Calculated properties

[r2SCAN meta-GGA] Tl4WO5 (Aea2): density = 7.37 g/cm³, energy above competing phases = 57 meV/atom, cohesive energy = 4.43 eV/atom
[r2SCAN+U] Mn2VO5 (C2/c): density = 4.06 g/cm³, energy above competing phases = 33 meV/atom
[r2SCAN meta-GGA] TlPoF5 (P1): density = 6.80 g/cm³, cohesive energy = 3.47 eV/atom
[DFT (PBE)] K2NaGaP2 (Ibam): density = 2.47 g/cm³, energy above competing phases = -44 meV/atom, cohesive energy = 2.55 eV/atom [observed: density = 2.521 g/cm³ (orthorhombic, X-ray density)]
[r2SCAN+rVV10] Ca4MnS5 (R-3m): density = 2.88 g/cm³, energy above competing phases = 29 meV/atom, cohesive energy = 4.95 eV/atom
[r2SCAN+rVV10] T-La2CuO4 (I4/mmm): density = 7.21 g/cm³, energy above competing phases = 19 meV/atom, cohesive energy = 6.32 eV/atom [observed: La2CuO4 (Cmce): density = 7.03 g/cm³ (single crystal, annealed in N2)]
[DFT (PBE)] GdTi2B6 (Pmma): density = 5.87 g/cm³, cohesive energy = 6.55 eV/atom, states at Fermi level = 0.27 per eV per atom
[r2SCAN meta-GGA] GeSiP2 (R3m): density = 3.07 g/cm³, energy above competing phases = 36 meV/atom
[r2SCAN+rVV10] Ir2OSe2 (Pbcn): density = 12.04 g/cm³, cohesive energy = 5.05 eV/atom
[r2SCAN+rVV10] LiCaAl(OH)6 (R3): density = 2.46 g/cm³, cohesive energy = 4.48 eV/atom
[r2SCAN meta-GGA] Rb2TaBr6Cl (Fd-3m): density = 3.92 g/cm³, energy above competing phases = 30 meV/atom, cohesive energy = 3.36 eV/atom
[DFT (PBE)] Ba3TiO5 (I4/mcm): density = 5.52 g/cm³, energy above competing phases = 7 meV/atom, cohesive energy = 5.86 eV/atom
[r2SCAN+rVV10] NaAcSe2 (R-3m): density = 5.65 g/cm³, energy above competing phases = -12 meV/atom, cohesive energy = 4.59 eV/atom
[r2SCAN+rVV10] Cs2MgSnTe4 (I-42m): density = 4.93 g/cm³, energy above competing phases = -18 meV/atom, cohesive energy = 3.06 eV/atom
[r2SCAN meta-GGA] MoOs5Si4 (P4/mmm): density = 14.70 g/cm³, energy above competing phases = 55 meV/atom, cohesive energy = 6.76 eV/atom, states at Fermi level = 0.32 per eV per atom
[DFT (PBE)] α-Li3AlH6: density = 1.02 g/cm³, energy above competing phases = -23 meV/atom, cohesive energy = 2.46 eV/atom [observed: density = 1.02 g/cm³]
[r2SCAN meta-GGA] LaMg2FeH8 (P-3m1): density = 3.81 g/cm³, energy above competing phases = 24 meV/atom, cohesive energy = 2.96 eV/atom, states at Fermi level = 0.22 per eV per atom
[r2SCAN meta-GGA] WRu3Ga2 (I4/mmm): density = 12.44 g/cm³, energy above competing phases = -25 meV/atom, cohesive energy = 5.74 eV/atom, states at Fermi level = 0.166 per eV per atom
[r2SCAN+rVV10] Ba3P14 (C2): density = 3.05 g/cm³, cohesive energy = 3.85 eV/atom
[r2SCAN meta-GGA] FeP2O7 (P21): density = 3.11 g/cm³, cohesive energy = 5.13 eV/atom
[r2SCAN meta-GGA] TlFeO2 (R-3m): density = 9.06 g/cm³, cohesive energy = 4.25 eV/atom, states at Fermi level = 0.024 per eV per atom
[r2SCAN meta-GGA] Li2Tl (P6/mmm): density = 6.35 g/cm³, energy above competing phases = 38 meV/atom, cohesive energy = 1.98 eV/atom, states at Fermi level = 0.29 per eV per atom
[r2SCAN+U] Fe4SiO5(PO4)F (P2/m): density = 3.71 g/cm³, energy above competing phases = 42 meV/atom
[r2SCAN meta-GGA] TlBa2SbO6 (Fm-3m): density = 7.76 g/cm³, energy above competing phases = 5 meV/atom, cohesive energy = 4.68 eV/atom